Simulation summary

Compound	Symmetry	Theory	Remark	Mixing enthalpy with respect to C2/m SrCaO4 and C2/m BaCaO4 [meV/atom]
BaSrCa2O8	No. 12	PBEsol	doubtful: the cell and its end members may not have kept one structure	11.01